DFT results

[r2SCAN] alpha-gallium(III) nitride, (P(N)–F(i)) defect complex, charge +3, C1 symmetry, local vibrational mode: the 3rd highest of 5, mainly a stretch of Ga-P, in a phonon gap (remark: its lab check passed, but had no case like this; the structure may be metastable in r2SCAN): harm. freq. = 471 cm⁻¹
[optB88-vdW//rev-vdW-DF2] HF on the Si-terminated IrSi(011) surface (axes b < a < c) with a precoverage of 10.2 F per nm², cell cross-section 1.57 nm^2 (remark: the same calculation in rev-vdW-DF2 missed its lab check on clean surfaces; the surface itself rearranges; the layer rearranges into a lower form than its reference; an adsorbed state may be short-lived; the layer has a lower arrangement that the search missed; the search may have missed a lower arrangement of the layer; may include a further rebuilding of the surface): adsorption energy E_ads (negative = bound) = -0.31 eV, change in adsorbate binding energy from the clean surface (positive = weakened, negative = strengthened) = 0.02 eV
[r2SCAN] beta-trisilicon tetranitride, (Ge(Si)–H(i)) defect complex, N↑ − N↓ equivalent to 0 μB at q = +1 and 1 μB at q = 0 (remark: it has rearranged away from the named sites; one charge is never the lowest (negative U); one vibration describes it poorly; from an extrapolated curve; such barriers missed their lab check, and real ones can be far lower): electron capture barrier E_b (classical, CCD, initial charge state q = +1) = 0.62 eV, E_b (Marcus), electron capture, q = +1 = 0.08 eV, non-radiative hole-capture barrier by Marcus theory, starting from charge state 0 = 0.00 eV
[ωB97M-V/SMD//B3LYP-D4] third intermediate in breaking the Si-N bond of the silicon nitride model cluster Si(NH2)3-NH2 with H2F3⁻ ions in water, 3 further explicit waters, etchant at 1 mol/L, associative path; at this point: adduct: bond order (Wiberg) of the Si–N linkage to the departing fragment = 0.79, charge of the central Si in Knizia's intrinsic atomic orbital scheme = 1.79 e, intrinsic atomic orbital (IAO) charge of the departing nitrogen = -1.01 e, Wiberg bond order of the new Si–F bond = 0.49
[r2SCAN+rVV10] α-cristobalite SiO2(101) with 4.9 single silanols per nm², reaction O-H* + Ge(OMe)4 → O-Ge(OMe)3* + MeOH (first ligand exchange), 1.63 nm² cell (remark: this method missed its lab check on barriers): intrinsic activation energy (adsorbed state to transition state) = 0.79 eV, saddle-point energy relative to the reactant asymptote = -0.38 eV, back-reaction barrier from the surface-bound products = 0.98 eV
[HISS] antiferrodistortive strontium titanium oxide, Al(Ti), N↑ − N↓ equivalent to 1 μB at q = 0 and 0 μB at q = -1 (remark: one charge is never the lowest (negative U); depends on the cell's size; the host itself traps this carrier about as well; may include a distortion of the host itself; this method missed its lab check): (-/0) acceptor level above the valence band = 0.75 eV, (-/0) acceptor level below the conduction band = 3.31 eV
[DD-RSH-CAM] GaAl3P4 (P-43m), Au(Al), ordered alloy: luminescence band width at 300 K for capture of an electron by the defect with charge 0 = 0.24 eV
[RPBE at r2SCAN's lattice] C (Fd-3m), As on C's site next to N on C's site, charge +1, Cs symmetry, atom: the defect's N, with 2 C and 1 As as neighbours: Einstein frequency along the stiffest axis (all other atoms fixed) = 1035 cm⁻¹
[RPBE//rev-vdW-DF2] the reaction SiF3I* → SiF3* + I* on Si-terminated HfSi(210) (axes b < c < a): E_TS − E_IS, with the adsorbed reactant as initial state = 0.37 eV, transition-state energy relative to the gas-phase reactant = 0.30 eV
[LDA on r2SCAN+rVV10 geometries] (001)-oriented polar orthorhombic Hf0.5Zr0.5O2 (space group Pca2_1) between short-circuited (110)-oriented tungsten electrodes, 8 cation planes thick, ordered alloy, bcc W strained to fit the film, abrupt single-domain model, polarization counted from cubic fluorite, with Al in place of all the outermost cations and 1/2 O removed for each outermost cation at its top interface, at the top electrode (remark: the same calculation in r2SCAN+rVV10 missed its lab check; includes any change in the interface's bonding): ferroelectric modulation of the electron barrier height (polarisation away from minus towards the electrode) = 0.73 eV
[r2SCAN] In atom dissolved interstitially in amorphous CaMgSi2O6, for q = +3, averaged over cells with only the lowest-energy site of each counted (remark: this method missed its lab check; a learned potential made the glass): d_min(In–X), X = any neighbouring atom = 2.10 Å
[r2SCAN with HSE06 band edges] MgZn3Se4 (P-43m), Al(Zn), atomically ordered alloy, each species in equilibrium with its pure elemental phase (remark: not checked against measurements): E_form (E_F at midgap) = -0.48 eV, lowest-formation-energy charge state at midgap = 1 e
[HSE06 ΔSCF] amorphous SiO2 with an amorphous HfO2 overlayer, Hf atom (bonded to 1 H at 2.03 Å and 6 O at 2.05 to 2.19 Å; bonded to the added H; 3.5 Å into the amorphous HfO2 from the interface) at interstitial H (charge -1; 5.2 Å into the amorphous HfO2 from the interface) in a stack (remark: atoms' shifts narrowly missed their lab check; one small model of the interface; includes a wider rearrangement of the stack; the frozen core made Hf's shifts 21% too large in test molecules): Hf 4f BE shift (reference: mean peak position inside the amorphous HfO2, defect absent) = -0.44 eV
[r2SCAN-D4/SMD//B3LYP-D4] wet chemical oxidation of the Ge-Si bond in SiGe (cluster model Ge(SiH3)2(OH)-SiH3) by aqueous H2O2, 3 extra explicit H2O, [etchant] = 1 M, multistep oxidation pathway (remark: this method missed its lab check; the change with temperature is unreliable; ωB97M-V's barriers for Ge and SiGe are far above those from measured etch rates): common logarithm of the transition-state theory (TST) rate per bond per second in 1 molar etchant at 80 °C = 1.5
[r2SCAN-D4//ωB97X-D3(BJ)] gas-phase dissociative electron attachment e⁻ + MnCp(CO)2(NH3) → MnCp(CO)2⁻ + NH3 (remark: not checked against measurements; the double hybrid and the other functionals disagree): thermochemical threshold at 0 K = -0.42 eV
[HSE06//r2SCAN+rVV10] hydroxylated α-Al2O3(1-102), with 4.1 terminal OH and 4.1 bridging OH per nm², after adsorbing 1.6 HCl per nm², removal of one surface atom as H2O(g), 1.22 nm² cell (remark: not checked against measurements; an upper bound; the starting surface has a lower form): removal energy at the easiest site found, with any ligands taken from the surface = 1.56 eV
[r2SCAN] amorphous Ga2O3, Ga atom (bonded to 4 O; to 5 O without the defect; 2.28 Å from the defect) at an O vacancy (charge +2; the missing O was bonded to 3 Ga; nearest metals Ga at 2.3 Å, Ga at 2.3 Å, Ga at 2.5 Å, Ga at 3.1 Å and Ga at 3.1 Å) (remark: such values missed their lab check; a learned potential made the glass): ⁷¹Ga quadrupolar coupling constant C_Q = -16.5 MHz, EFG asymmetry parameter η = 0.86
[r2SCAN+rVV10] bilayer of α-In2Se3-type Al2Se3 (fourfold side up) on α-In2Se3-type Al2Se3 (fourfold side down) in AbBcA AbCcA stacking, sites labeled bottom to top, uppercase for anions and lowercase for cations (remark: not checked against measurements): energy above the AbBcA BcAaB stacking = 70.79 meV per unit cell, spacing of the atomic planes bounding the van der Waals gap = 3.936 Å
[r2SCAN] amorphous indium germanium oxide (In:Ge = 5:1 in atomic ratio) with interstitial hydrogen, -1 charge state, H–In bond lengths 1.87 Å and 2.07 Å, shortest H···O distance 2.58 Å (remark: a learned potential made the glass; this method's wavenumbers just missed their lab check): highest-frequency H vibrational mode (harmonic) = 1270 cm⁻¹, Bader atomic charge of H = -0.46 e
[optB88-vdW//rev-vdW-DF2] adlayer of atomic O on Al/Cu-terminated θ-CuAl2(101), cell cross-section 1.41 nm^2 (remark: not checked against measurements): average formation energy per adsorbate at a coverage of 0.7 nm⁻², relative to gas-phase O2 = -4.27 eV
[r2SCAN] P impurity in the Σ27 (115)/[1-10] symmetrical tilt grain boundary of fcc Cu, Cu substitutional site, 1.4 Å off the boundary plane, 1 solute/1.00 nm² (remark: this method missed its lab check): solute segregation energy, referenced to a substitutional site in bulk Cu (negative values favour segregation) = -0.28 eV
[rev-vdW-DF2] reaction Al(CH3)3* → Al(CH3)2* + CH3* on Al/Ni-terminated NiAl(110) precovered with 3.0 (EtCp) per nm², cell cross-section 1.64 nm^2 (remark: this method missed its lab check on clean surfaces' barriers; the saddle has no imaginary mode on a rigid slab; the layer rearranges into a higher form than its reference, and a lower one may exist): reverse activation barrier from the separately adsorbed products = 0.26 eV
[r2SCAN ΔSCF on r2SCAN+rVV10 geometries] TiN(111), with a full layer of O in the places of the next N, and H on one O in three, C atom (in C7H18NSi, which has no bond to the surface; bonded to 3 H and Si; C-Si 1.85 Å; one of 2 alike) of reacted trimethyl(pyrrolidino)silane (turned into C7H18NSi (with H from the slab, with no bond to the surface)), coverage 1.08 per nm² (remark: not checked against measurements; an idealized termination; other products may be lower; the hole is probably overscreened in this small cell; a charge-transfer final state, so the main line may lie higher): core-level C 1s binding-energy shift (relative to C bonded to 3 H and Si in gaseous SiMe3(NC4H8), after adding the adsorbate-free surface's work function) = -0.24 eV
[HSE06] monoclinic hafnium dioxide (P2_1/c), W(i), N↑ − N↓ equivalent to 1 μB at q = -3 and 0 μB at q = -4 (remark: one charge is never the lowest (negative U)): configuration-coordinate difference ΔQ between the q = -3 and q = -4 equilibrium geometries = 6.59 amu^½ Å, largest atom displacement on changing charge state, -3/-4 = 0.38 Å
[r2SCAN on rescaled PBEsol geometries] cobalt metal (P6_3/mmc), free-standing (0001) slab, 1.19 nm thick,, slab of 6 atomic layers, ordered Cl adlayer (9.6 atoms/nm²) on the top surface, 300 K, transport along [1-100] (remark: not checked against measurements; the adsorbed atoms are so close that they probably repel and overlap): ballistic-limit G/W = 15.7 G₀/nm, ballistic conductance per unit area = 1.01 ×10¹⁵ S/m², ballistic conductance per unit area normalised by its bulk value = 0.983, CRTA conductivity divided by the bulk value at identical τ = 1.01, ratio of majority-spin to total ballistic conductance = 54 %
[PBE0-D3(BJ) on r2SCAN+rVV10 geometries] glassy InGaZnO4, reaction In-O + HBr → In-Br + H-O of one molecule with one In-O bond, for cleavage of one typical In–O bond of length 2.2 Å, In center bound to 5 O, departing O bound to 2 Zn and 2 In, angles at O of 103°, 104° and 105° to the bond (remark: the same calculation in r2SCAN+rVV10 missed its lab check on reaction energies; a learned potential made the glass; other bonds change too; the search is unsure in glasses with a metal; the molecule falls apart with no barrier): Δ_rE relative to the infinitely separated molecule and glass, negative if exoergic = 1.25 eV
[HSE06-D3(BJ)//r2SCAN+rVV10 with a ωB97M-V cluster correction] Si(110), with one H on each top Si atom, etch step (*Si)(*SiH)2Si• + C2F6(g) → (*Si)(*SiH)2SiF + CF3(CF2)(g) (the dangling bond taking F from C2F6), 1.25 nm² cell (remark: r2SCAN+rVV10 missed its lab check on barriers; semilocal DFT tends to lower or remove radicals' barriers): barrier height ΔE‡ above the adsorbed pre-reaction complex = 1.45 eV, saddle-point energy relative to the separated-reactant asymptote = 1.30 eV, energy barrier for the back reaction from the adsorbed product complex = 1.93 eV, overall barrier height (greatest energy of any state above any preceding one, desorption steps included) = 1.45 eV
[HSE06] V_Si near the interface in SiO2/4H-SiC model 3, with SiO2 on both polar faces, Si face ((0001)) of 4H-SiC in contact with SiO2, interface 1, 0.6 Å in on the 4H-SiC side, 3 C + 1 O neighbours bonded (remark: one site in one model; this method missed its lab check): isotropic C-13 hyperfine coupling of the atom with the largest spin density, charge state -3 = 134.9 MHz
[PBEsol ΔSCF on r2SCAN+rVV10 geometries] hydroxylated (111)-oriented slab of bixbyite In2O3 with 3.4 bridged OH groups per nm², surface O atom (bonded to 3 In, and to In of the adsorbate; 0.4 Å below the adsorbate-free surface's top heavy atom) beside the adsorbed product of the step O-InMe2* + H2O2 → O-InMe(OMe)* + H2O (earlier: InMe3 binds at O-H and loses Me as CH4), adsorbate coverage of 0.56 per nm² (remark: its lab check passed, but had no case like this; the product may have lower forms): O 1s BE (vs. E_vac of the adsorbate-free surface, one-point calibration to experiment) = 534.41 eV, O 1s binding energy shift relative to the substrate peak = 0.35 eV
[LAK on r2SCAN geometries] amorphous Ga-Zn mixed oxide with a molar Ga-to-Zn ratio of 1:5, Zn atom (bonded to 4 O; 3.14 Å from the defect) at an O vacancy with one H 2.5 Å away (charge -1; as H on metal; the missing O was bonded to 1 Ga and 3 Zn; the metals nearest to the vacant site are Ga at 1.6 Å, Zn at 1.6 Å, Zn at 1.7 Å, Zn at 2.5 Å and Ga at 3.2 Å) (remark: such values missed their lab check; a learned potential made the glass; metals trap two of the electrons, and in HSE06 such forms are almost never as stable as charge +1): electric quadrupole interaction constant C_Q(⁶⁷Zn) = 15.5 MHz
[r2SCAN with a full core hole] amorphous multicomponent oxide with In, Ga and Zn cations in a mole ratio of 2:1:1, hydroxyl's O at interstitial H (charge +1) (remark: such values missed their lab check; a learned potential made the glass; some sites aren't minima in HSE06; some sites include a lasting rearrangement of the glass): O K-edge absorption centroid shift relative to the same atom without the defect, averaged over 33 sites = 0.97 eV, defect-induced shift of the O K-edge XAS centroid for the same atom (lowest of 33 sites) = 0.59 eV, shift in the centre of gravity of the O K-edge absorption with respect to the same atom in the absence of the defect, maximum across 33 sites = 1.31 eV, 1σ spread in the O K-edge centroid shift across 33 sites = 0.18 eV, change in centroid energy of an atom's O K-edge absorption on introducing the defect, averaged over the 7 sites with a first coordination shell of 2 In and 1 Zn = 1.05 eV, O K-edge XANES centre-of-gravity shift relative to the defect-free host at the same atom, averaged over the 8 sites coordinated by 3 In = 0.90 eV
[HSE06] near-interface Ga dangling bond backed by three N, SiO2 on the polar faces of GaN, 0.7 Å into the GaN from interface 1, the Ga face, (0001), of GaN against SiO2, total charge 0, reaction: among the atoms of Ga-H + HCl, a step that breaks Ga-H and O-H and forms Ga-Cl and H-H (remark: one path at one site in one model; not checked against measurements): energy of the reaction's starting structure, taking the isolated uncharged passivated site plus HCl in vacuum as zero = -0.20 eV, relative energy of the final state (zero = neutral passivated site alone + HCl gas) = -0.29 eV